Simulation summary

Task: estimate the PW91 result for ordered Fe2Sb0.5P0.5 in #99.
Answer: density of states within about 0.4 eV of the Fermi energy 0.948 states/eV per atom and maximum site-projected spin moment 2.408 μ_B

Task: estimate the LAK result for Pd12Sn3Sb in Pmm2.
Answer: density of states within about 0.4 eV of the Fermi energy 0.398 states/eV per atom

Q: What does LDA give for ordered ZrS1.5Te0.5 in #31 (-3% biaxial strain in the (010) plane) (remark: doubtful)?
A: The density of states within about 0.4 eV of the Fermi energy is 0.433 states/eV per atom.

Q: What does r2SCAN+rVV10 give for NbAl5 in R-3c?
A: The density of states within about 0.4 eV of the Fermi energy is 0.270 states/eV per atom.

Task: estimate the AM05 result for Mg10GeBi in #5 (+2.4% biaxial strain in the (001) plane).
Answer: density of states within about 0.4 eV of the Fermi energy 0.436 states/eV per atom and average in-plane stress (tensile positive) 1.320 GPa

Q: What does optB88-vdW give for ordered BaFe2S1.5Se1.5 in #38 (+1.5% shear strain between [010] and [001]) (remark: doubtful)?
A: The density of states within about 0.4 eV of the Fermi energy is 0.662 states/eV per atom.

Q: What does r²SCAN give for Nb3WO8 in Cmmm (-0.75% biaxial strain in the (100) plane)?
A: The density of states within about 0.4 eV of the Fermi energy is 0.404 states/eV per atom, the elastic strain energy is 2.851 meV atom⁻¹ and the average in-plane stress (tensile positive) is -4.795 GPa.

Task: estimate the LDA result for SbVS4 in #194 (spins ferromagnetic).
Answer: density of states within about 0.4 eV of the Fermi energy 0.625 states/eV per atom, spin polarisation near the Fermi level 30.29 % and maximum site-projected spin moment 0.944 μ_B

Task: estimate the LDA result for Ti2NbCo8Cu in #25.
Answer: density of states within about 0.4 eV of the Fermi energy 1.360 states/eV per atom

Q: What does GGA-PBEsol give for ordered Zr0.5Ti0.5Cu in #99?
A: The density of states within about 0.4 eV of the Fermi energy is 1.116 states/eV per atom, the spin polarisation near the Fermi level is -0.13 % and the maximum site-projected spin moment is 0.585 μ_B.

Q: What does r2SCAN+rVV10 give for BaVO2S in #25 (spins alternating (010) planes)?
A: The density of states within about 0.4 eV of the Fermi energy is 0.352 states/eV per atom and the maximum site-projected spin moment is 0.864 μ_B.

Task: estimate the GGA-PBE result for Ga4Al2N3P3 in #8 (-3% biaxial strain in the (100) plane).
Answer: density of states within about 0.4 eV of the Fermi energy 0.030 states/eV per atom

Q: What does GGA-PBEsol give for NiSbS (nickel antimonide sulfide) in #198 (+2.4% biaxial strain in the (001) plane, other dimensions held)?
A: The density of states within about 0.4 eV of the Fermi energy is 0.463 states/eV per atom, the elastic strain energy is 14.68 meV atom⁻¹ and the average in-plane stress (tensile positive) is 5.830 GPa.

Q: What does GGA-PBE give for WMo7Ir5Pt3 in #6 (+2% uniaxial strain along [001], other dimensions held)?
A: The density of states within about 0.4 eV of the Fermi energy is 0.615 states/eV per atom.

Task: estimate the r²SCAN result for Sb2TaOsO8 in #82.
Answer: density of states within about 0.4 eV of the Fermi energy 0.166 states/eV per atom, spin polarisation near the Fermi level -54.19 % and maximum site-projected spin moment 0.562 μ_B

Task: estimate the GGA-PBEsol result for IrNiSi4 in #166.
Answer: density of states within about 0.4 eV of the Fermi energy 0.253 states/eV per atom

Q: What does r2SCAN+rVV10 give for AgCu5Sn2 in #6 (+3% biaxial strain in the (100) plane)?
A: The density of states within about 0.4 eV of the Fermi energy is 0.250 states/eV per atom.

Q: What does RPBE give for Al3B4N6P in #44 (+3% biaxial strain in the (100) plane)?
A: The density of states within about 0.4 eV of the Fermi energy is 0.082 states/eV per atom.

Task: estimate the MS2 result for Sn4Pb9Si3 in P3m1.
Answer: density of states within about 0.4 eV of the Fermi energy 0.292 states/eV per atom

Q: What does LDA (VWN) give for C14 HfFe2 in #194 (at 10 GPa)?
A: The density of states within about 0.4 eV of the Fermi energy is 1.190 states/eV per atom, the spin polarisation near the Fermi level is -10.03 % and the maximum site-projected spin moment is 1.298 μ_B.

Q: What does GGA-PBEsol give for ordered CuS0.5Se0.5 in #156 (at 20 GPa)?
A: The density of states within about 0.4 eV of the Fermi energy is 0.288 states/eV per atom.

Q: What does PBE+D3 give for Ga3AlN3P in P3m1 (+1.5% shear strain between [11-20] and [1-100])?
A: The density of states within about 0.4 eV of the Fermi energy is 0.059 states/eV per atom.

Q: What does rev-vdW-DF2 give for ZrNbN2 in #2?
A: The density of states within about 0.4 eV of the Fermi energy is 0.364 states/eV per atom.

Q: What does PBE+D3(BJ) give for MoReSe4 in #11?
A: The density of states within about 0.4 eV of the Fermi energy is 0.337 states/eV per atom.

Task: estimate the LDA result for Zr4Al3C6 in P63/mmc.
Answer: density of states within about 0.4 eV of the Fermi energy 0.096 states/eV per atom

Task: estimate the r²SCAN result for Nb5As6 in #193.
Answer: density of states within about 0.4 eV of the Fermi energy 0.576 states/eV per atom

Q: What does LDA give for CoPtPdMn in #47 (-2.4% uniaxial strain along [010])?
A: The density of states within about 0.4 eV of the Fermi energy is 1.217 states/eV per atom and the maximum site-projected spin moment is 3.340 μ_B.

Task: estimate the GGA-PBE result for WMo2VSe8 in P-6m2 (+0.5% biaxial strain in the (0001) plane).
Answer: density of states within about 0.4 eV of the Fermi energy 0.152 states/eV per atom, spin polarisation near the Fermi level -26.38 % and maximum site-projected spin moment 1.136 μ_B

Q: What does r2SCAN+rVV10 give for Mo2ZrVSe8 in #164?
A: The density of states within about 0.4 eV of the Fermi energy is 0.495 states/eV per atom, the spin polarisation near the Fermi level is 27.92 % and the maximum site-projected spin moment is 1.424 μ_B.

Task: estimate the GGA-PBEsol result for TaVN2 in P-6 (+3.6% shear strain between [1-100] and [11-20]).
Answer: density of states within about 0.4 eV of the Fermi energy 0.235 states/eV per atom, elastic strain energy 6.322 meV atom⁻¹ and shear stress 5.452 GPa

Task: estimate the LAK result for Ga2ScB3As6 in P3m1 (remark: doubtful).
Answer: density of states within about 0.4 eV of the Fermi energy 0.147 states/eV per atom

Task: estimate the GGA-PBE result for TiNbCuRuAl4 in P-4m2 (+1.5% uniaxial strain along [100]).
Answer: density of states within about 0.4 eV of the Fermi energy 0.647 states/eV per atom, elastic strain energy 1.096 meV atom⁻¹ and σ (uniaxial, tension positive) 1.626 GPa